Computed values

[DFT (PBEsol)] Ti6Fe2Co3Ir (space group I4mm), -4.5% biaxial strain in the (110) plane, other dimensions held: density of states within about 0.4 eV of the Fermi level = 0.912 states/eV per atom, spin polarisation near the Fermi level = 11.15 %, largest spin moment on one atom = 0.762 μB, energy relative to the unstrained cell = 77.75 meV/atom, mean in-plane stress, positive in tension = -23.69 GPa
[OFR2] Cu6Pt3NiSc6 (space group P-6): density of states within about 0.4 eV of the Fermi level = 0.679 states/eV per atom
[HSE06 hybrid DFT] Mn3CoFe2 (space group P2/m): density of states within about 0.4 eV of the Fermi level = 0.428 states/eV per atom, largest spin moment on one atom = 3.487 μB
[DFT-LDA] MnFePtPd (space group Imm2): density of states within about 0.4 eV of the Fermi level = 1.224 states/eV per atom, largest spin moment on one atom = 3.332 μB
[DFT (PBEsol)] Al3Cu3Pd4Ni2 (space group P3m1): density of states within about 0.4 eV of the Fermi level = 0.514 states/eV per atom
[DFT (PBEsol)] PtPdB (space group Pmn2_1): density of states within about 0.4 eV of the Fermi level = 0.270 states/eV per atom
[HSE06 hybrid DFT] Co8Ta (space group I4/mmm), no spin: density of states within about 0.4 eV of the Fermi level = 0.665 states/eV per atom
[WC] Sc2Nb6AsP3 (space group Amm2): density of states within about 0.4 eV of the Fermi level = 0.530 states/eV per atom
[DFT (PBEsol)] Al4Ga2N3As3 (space group P3m1): density of states within about 0.4 eV of the Fermi level = 0.109 states/eV per atom
[DFT (PBEsol)] SnHgCu2Se4 (space group Amm2): density of states within about 0.4 eV of the Fermi level = 0.325 states/eV per atom, energy relative to the I-42m order = 42.54 meV/atom
[r2SCAN meta-GGA] CrV2CN2 (space group Fmmm), -0.5% biaxial strain in the (001) plane (remark: doubtful): density of states within about 0.4 eV of the Fermi level = 0.519 states/eV per atom, largest spin moment on one atom = 1.933 μB, energy relative to the unstrained cell = 0.755 meV/atom, mean in-plane stress, positive in tension = -2.837 GPa
[mBEEF] Ru6Al5Si (space group Cmmm): density of states within about 0.4 eV of the Fermi level = 0.624 states/eV per atom
[HSE12s] Pd4Co3Fe8Mn (space group P4mm) (remark: doubtful: it relaxed to a cell whose proportions differ from the given one's by over 8%): density of states within about 0.4 eV of the Fermi level = 0.306 states/eV per atom, spin polarisation near the Fermi level = -21.91 %, largest spin moment on one atom = 4.264 μB
[DFT (PBEsol)] In3AlAu2Ag10 (space group Pmmm) (remark: doubtful): density of states within about 0.4 eV of the Fermi level = 0.338 states/eV per atom
[r2SCAN+D3(BJ)] Nb2Re2S5Te3 (space group P3m1): density of states within about 0.4 eV of the Fermi level = 0.726 states/eV per atom
[HSE06 hybrid DFT] CuCo4Se8 (space group F-43m), +1% biaxial strain in the (111) plane: density of states within about 0.4 eV of the Fermi level = 0.311 states/eV per atom